Simulation summary

When the reaction O-Co(C5H5)* + H2 → O-CoH* + CpH (co-reactant's ligand exchange; following O-H* + CoCp2 → O-Co(C5H5)* + CpH; the grafted Co is bonded to one O and one OH of the surface) on SiO2(101) surface (α-cristobalite) bearing 4.9 OH/nm² as single silanols (lateral cell area of 1.63 nm²) is calculated with r2SCAN+rVV10 (remark: this method missed its lab check on barriers; a spin crossing wasn't calculated; the reference surface isn't in its lowest form), the activation barrier from the adsorbed state is 0.73 eV, the reverse barrier from the adsorbed products is 0.18 eV and the overall kinetic barrier for reaction and desorption (largest cumulative climb between any state and a later one) is 1.70 eV.